Computed values

PET-MAD-S 1.6 (machine-learned potential) gives LaAuGa2 (space group R-3m, No. 166) (-3% equibiaxial strain in (0001)) a strain energy of 24.83 meV atom⁻¹ and an average in-plane stress (σxx + σyy)/2 (tensile > 0) of -6.223 GPa.
r2SCAN+D3(BJ) predicts that SnS2 (space group R-3m) (-1.6% biaxial strain in the (0001) plane) has a strain energy of 6.233 meV atom⁻¹ and an average in-plane stress (σxx + σyy)/2 (tensile > 0) of -2.787 GPa.
r2SCAN predicts that lead diselenide (space group I4/mcm, No. 140) (+1.5% [100] uniaxial strain, lateral dimensions fixed) has a strain energy of 1.291 meV atom⁻¹ and a tension-positive uniaxial stress of 1.000 GPa.
r2SCAN+rVV10 gives SnSb2Te4 (space group R-3m) (-2.4% biaxial strain in the (0001) plane) a strain energy of 9.174 meV atom⁻¹ and an average in-plane stress (σxx + σyy)/2 (tensile > 0) of -1.929 GPa.
r2SCAN predicts that ordered RuAl0.75In2.25 (space group P1, No. 1) ((001) in-plane biaxial strain of +2.4%, no out-of-plane cell relaxation) has a strain energy of 15.78 meV atom⁻¹ and an average in-plane stress (σxx + σyy)/2 (tensile > 0) of 4.702 GPa.
MACE-MPA-0 (machine-learned potential) predicts that stannite-type Cu2HgGeS4 (uniaxial strain ∥ [110]: -1.5%) has a strain energy of 1.042 meV atom⁻¹ and a tension-positive uniaxial stress of -1.077 GPa.
PBEsol predicts that rock-salt ZrN (space group Fm-3m) (-2.4% biaxial strain in the (111) plane) (remark: doubtful) has a strain energy of 18.64 meV atom⁻¹.
AM05 gives Li2TaNbO6 (space group Amm2, No. 38) (+0.5% equibiaxial strain in (001)) a strain energy of 0.240 meV atom⁻¹ and an average in-plane stress (σxx + σyy)/2 (tensile > 0) of 0.664 GPa.
LDA gives CsRbTeF6 (space group P3) (-1% biaxial strain in the (0001) plane) a strain energy of 0.242 meV atom⁻¹ and an average in-plane stress (σxx + σyy)/2 (tensile > 0) of -0.159 GPa.
r2SCAN+SOC gives In2GaTe2Se (space group P-3m1, No. 164) ((11-20) in-plane biaxial strain of +3%, no out-of-plane cell relaxation) a strain energy of 15.15 meV atom⁻¹ and an average in-plane stress (σxx + σyy)/2 (tensile > 0) of 2.783 GPa.
PET-OMat-S (machine-learned potential) gives WZ aluminum arsenide (uniaxial strain ∥ [0001]: -1.2%) a strain energy of 1.411 meV atom⁻¹ and a tension-positive uniaxial stress of -1.572 GPa.
rev-vdW-DF2 gives HfO2 (space group P42/nmc) (+2.4% biaxial strain in the (100) plane) a strain energy of 9.878 meV atom⁻¹ and an average in-plane stress (σxx + σyy)/2 (tensile > 0) of 6.070 GPa.
r2SCAN predicts that wolframite-type indium vanadate (space group P2/c, No. 13) (-1.5% equibiaxial strain in (100)) has a strain energy of 4.058 meV atom⁻¹ and an average in-plane stress (σxx + σyy)/2 (tensile > 0) of -3.994 GPa.
r2SCAN+SOC gives Pb4S2SeTe (space group P4mm, No. 99) (uniaxial strain ∥ [100]: +1.5%) a strain energy of 1.055 meV atom⁻¹ and a tension-positive uniaxial stress of 0.754 GPa.
GFN1-xTB (tight binding) predicts that 27R-SiC (space group R3m) (+0.8% biaxial strain in the (0001) plane) has a strain energy of 2.190 meV atom⁻¹ and an average in-plane stress (σxx + σyy)/2 (tensile > 0) of 3.827 GPa.
HSE06 gives CoAu2CuSn2 (space group Immm, No. 71) (uniaxial strain ∥ [100]: -0.75%) (remark: not the ground state; doubtful) a strain energy of 0.278 meV atom⁻¹ and a tension-positive uniaxial stress of -0.655 GPa.
PET-MAD-S 1.6 (machine-learned potential) predicts that RbK2H2F (space group I4/mmm, No. 139) (+0.75% equibiaxial strain in (001)) has a strain energy of 0.386 meV atom⁻¹ and an average in-plane stress (σxx + σyy)/2 (tensile > 0) of 0.367 GPa.
r2SCAN gives ordered AlP0.5As0.5 (space group P-4m2, No. 115) (uniaxial strain ∥ [001]: +2.4%) a strain energy of 3.485 meV atom⁻¹ and a tension-positive uniaxial stress of 2.213 GPa.
LDA gives alpha-silver gallium oxide (uniaxial strain ∥ [0001]: -3%) a strain energy of 14.51 meV atom⁻¹ and a tension-positive uniaxial stress of -13.18 GPa.
PET-OMat-S (machine-learned potential) gives platinum ditelluride (space group P-3m1, No. 164) (uniaxial strain ∥ [11-20]: -0.5%) a strain energy of 0.176 meV atom⁻¹ and a tension-positive uniaxial stress of -0.462 GPa.
r2SCAN predicts that ZrPtGa (space group P63/mmc, No. 194) (uniaxial strain ∥ [11-20]: +1.5%) (remark: doubtful) has a strain energy of 2.677 meV atom⁻¹.
GFN1-xTB (tight binding) gives ordered Sn0.5Ge0.25Si0.25 (space group Pmm2, No. 25) (+0.75% equibiaxial strain in (001)) a strain energy of 0.689 meV atom⁻¹ and an average in-plane stress (σxx + σyy)/2 (tensile > 0) of 0.553 GPa.
PET-MAD-S 1.6 (machine-learned potential) gives molybdenum diphosphide (space group Cmc21, No. 36) (-2% equibiaxial strain in (100)) a strain energy of 13.41 meV atom⁻¹ and an average in-plane stress (σxx + σyy)/2 (tensile > 0) of -7.763 GPa.
r2SCAN+D3(BJ) gives CdLa3O (space group Pm-3m) (+1% uniaxial strain along [110]) a strain energy of 0.769 meV atom⁻¹ and a tension-positive uniaxial stress of 0.954 GPa.
HSEsol predicts that Pt3Au6ZnHg2 (space group Cmm2, No. 35) (-2% equibiaxial strain in (100)) (remark: doubtful) has a strain energy of 5.626 meV atom⁻¹.
AM05 predicts that TiPtSi (space group F-43m) (+1% biaxial strain in the (001) plane) has a strain energy of 2.096 meV atom⁻¹ and an average in-plane stress (σxx + σyy)/2 (tensile > 0) of 2.174 GPa.
BEEF-vdW predicts that Ba2Y2O5 (space group C2/m) (-1.5% uniaxial strain along [100]) has a strain energy of 1.393 meV atom⁻¹ and a tension-positive uniaxial stress of -1.642 GPa.
GFN1-xTB (tight binding) predicts that platinum (uniaxial strain ∥ [111]: +3%) has a strain energy of -5.625 meV atom⁻¹ and a tension-positive uniaxial stress of -2.446 GPa.
r2SCAN+rVV10 gives Rb2ZnGeSe4 (space group I-42m, No. 121) (-3% equibiaxial strain in (100)) a strain energy of 11.66 meV atom⁻¹ and an average in-plane stress (σxx + σyy)/2 (tensile > 0) of -2.356 GPa.
LDA gives ordered In0.25Al0.75Sb (space group Pmm2, No. 25) (+1.6% [100] uniaxial strain, lateral dimensions fixed) a strain energy of 2.214 meV atom⁻¹ and a tension-positive uniaxial stress of 1.486 GPa.
EAM (force field) gives ZrFe4Au (space group F-43m) (-1% biaxial strain in the (001) plane) a strain energy of 2.555 meV atom⁻¹ and an average in-plane stress (σxx + σyy)/2 (tensile > 0) of -3.072 GPa.
r2SCAN predicts that Mg2AgAlSe4 (space group I-42m, No. 121) ((001) in-plane biaxial strain of +2.4%, no out-of-plane cell relaxation) has a strain energy of 10.15 meV atom⁻¹ and an average in-plane stress (σxx + σyy)/2 (tensile > 0) of 2.515 GPa.